Computed values

Crystal, Space group, System, Method, Result
Hf₂TiNbSi₈, C222, "neutral V_Si (next to 2 Hf, 9 Si and 3 Ti), 36 atoms/cell", r2SCAN, electronic DOS in a window of about ±0.4 eV centered on the Fermi energy 0.346 states/eV per atom
BaRh₂In (112̄0), R3̄m, film thickness 4.6 Å, SevenNet-0 (machine-learned potential), surface energy γ 0.87 J m-2
Ti₅Ga₂C₃, R3̄m, "Si_Ga, site fraction 1/8", r2SCAN, electronic DOS in a window of about ±0.4 eV centered on the Fermi energy 0.303 states/eV per atom
Y₂BiSbO₈, Cmmm, -, r²SCAN+rVV10, formation energy -2.40 eV/atom